With DFT-PBEsol, we obtain for a neutral native selenium interstitial in CuMnNaSe₂ [Cm] (30-atom cell, from the pure elements) a formation energy E_f of 1.8 eV.

With DFT-r2SCAN, we obtain for a neutral H interstitial in MgHgTe2 [P-4m2] (32-atom cell, from the pure elements) (remark: doubtful) a formation energy E_f of 1.4 eV.

Calculations on a neutral platinum antisite on the titanium site (site 2 of 2) in ordered TiPtGe₀.₂₅Si₀.₇₅ [I4̄2m] (24-atom cell, from the pure elements) with DFT-r2SCAN yield a formation energy E_f of 4.4 eV.

With r2SCAN-L, we obtain for the neutral gallium vacancy in CuGa₂Hf₆ [P6̄2m] (27-atom cell, from the pure elements) (remark: doubtful: it includes the strain energy of another functional's geometry) a formation energy E_f of 3.2 eV.